Calculated properties

Within hybrid DFT (HSE06), In2Ga5N4As3 (space group Cm) is found to have a formation energy from the elements of -0.1 eV atom⁻¹.
Within DFT (PBEsol), Hf2C (space group Fd-3m) is found to have a formation energy from the elements of -0.8 eV atom⁻¹.